DFT results

At the r²SCAN+rVV10 level, a surface Ni atom (bonded to 5 Si, and to W of the adsorbate; 0.1 Å below the adsorbate-free surface's top heavy atom) beside reacted WCl6 (split into Cl4W (on Ni and Si) and 2 × Cl (on Si)) on bare Pnma-NiSi(010) (shortest cell edge along b) (at a coverage of 0.89/nm²) (remark: the thin slab distorts; the surface is metastable, as it has a lower form; other products may be lower) shows a shortest Ni–Si bond length of 2.26 angstrom, a distance from Ni to its farthest bonded Si neighbor of 2.60 angstrom and a distance from surface Ni to the bonded W atom of the adsorbate of 2.63 angstrom.